Crystal & Space group & Functional & Hole effective mass mh* harmonically averaged over directions [mₑ] & Formation energy referenced to the R3 phases of Sr2TlInBr6 and Sr2TlInCl6 [meV atom⁻¹] \\
\hline
Br1 Cl5 In1 Sr2 Tl1 & P1, no. 1 & vdW-DF-cx & 3.362 & 0.238 \\